DFT results

With HSE06 on r2SCAN+rVV10 geometries, we obtain for wurtzite ZnO with Ca on 8.33% of the cation sites ((0001) film at +3% biaxial strain, one quasi-random Zn44Ca4O48 cell) (remark: this method missed its lab check) a calculated band-gap energy (counting any defect levels) of 2.79 eV. Calculations on Co(Me-amd) adsorbed on Al/Co-terminated CoAl(110) (Me-amd: N,N'-dimethylacetamidinate) with rev-vdW-DF2 yield a d_min(Co_ads-Co_surf) of 2.19 Å, a shortest Co–Al bond length between adsorbate and surface of 2.41 Å, a shortest N–Al bond length between adsorbate and surface of 2.04 Å, a shortest N–Co bond length between adsorbate and surface of 2.14 Å, a d_max(C-N) within the adsorbate of 1.48 Å and a C–C bond length in the adsorbate of 1.51 Å. Calculations on the reaction MoNBr3* → MoBr3* + N* on Mo/N-terminated β-Mo2N(001) with rev-vdW-DF2 (remark: the barrier may be far too high, as the path may not begin at the reactant's lowest pose; a reactant or product has no intact minimum) yield a dTS(Mo-N), breaking bond of 2.76 Å, an imaginary frequency of the transition state (magnitude, rigid slab) of 67 1/cm, a net charge on the adsorbate at the saddle point (Bader partitioning) of -1.74 e and a ZPE correction to Ea,fwd of -0.04 eV. With ωB97M-V/SMD//B3LYP-D4 with 12 explicit outer waters and a learned potential's vibrations, we obtain for the aqueous conversion of [WO3(H3SiO4)]⁻ (tetrahedral, singlet, ligand bound by 1 O, protonated at O ×3) to [WO2(H3SiO4)(OH)2(H2O)]⁻ (octahedral, singlet, ligand bound by 1 O, protonated at O ×3) (balanced by liquid water; ligand, in any protonation state: silicate) (remark: not checked against measurements; unsure by about 10 kJ/mol) a ΔG⦵ at 25 °C of 4.0 kJ/mol. Calculations on regular Ga-O bonding site near the all-amorphous interface of HfO₂ on InGa₃Zn₂O₈ (1.6 Å into the amorphous InGa3Zn2O8 from interface 2, total charge 0, reaction: among the atoms of Ga-O + H2, a step that breaks Ga-O, In-O, In-O, Hf-O, Hf-H and H-H and forms In-H, O-Hf and O-H) with r2SCAN+rVV10 (remark: one path at one site in one model; the reactants have a lower arrangement; the products have a lower arrangement; not checked against measurements) yield a ΔE_rxn of 1.04 eV. With ωB97M-V//ωB97X-D3(BJ), we obtain for gaseous Mo(C6H6)(CO)2⁺ (cation of: (benzene)dicarbonylmolybdenum) a ground-state 2S + 1 value of 2. Calculations on the CrCl₄ + O⁻ channel of DEA to gaseous CrOCl₄ with r2SCAN-D4//ωB97X-D3(BJ) (remark: not checked against measurements) yield a thermodynamic energy threshold E_thr at 0 K of 1.00 eV. Calculations on TS1 of Si-N scission by H₃PO₄(aq) (silicon nitride modeled as the cluster Si(OH)₃-NHSiF₃) (3 further explicit waters, etchant at 1 mol/L, associative path; at this point: Si-O forms) with ωB97M-V/SMD//B3LYP-D4 yield a WBI of the Si–N bond to the leaving group of 0.71, an IAO-derived charge of the silicon center of 1.87 e, an IAO-derived partial atomic charge on the N being displaced of -1.22 e and a Wiberg bond order (WBO) of the forming silicon–oxygen bond of 0.24.